formula & case & functional & remark & initial-state chemical shift of the O 1s binding energy from its mean in the defect-free film [eV] & initial-state chemical shift of the O 1s XPS binding energy from the same atom's defect-free value [eV] \\
\hline
am-InGaZnO4 & O atom (bonded to 2 In and 1 Ga; to 3 In and 1 Ga without the defect; 3.10 Å from the defect) at an O vacancy holding one H (charge -1; as H on metal; the missing O was bonded to 3 In and 1 Zn; nearest metals In at 2.1 Å, Zn at 2.3 Å, In at 2.5 Å, In at 2.8 Å and Ga at 3.0 Å) & r2SCAN meta-GGA & not checked against measurements; a learned potential made the glass; it may ionize in a larger cell; metals trap two of the electrons, and in HSE06 such forms are almost never as stable as charge +1; includes a lasting rearrangement of the glass; without the cell's charged background, about 0.2 eV higher per unit of positive charge; with the core hole its sign may differ & 0.06 & -0.06 \\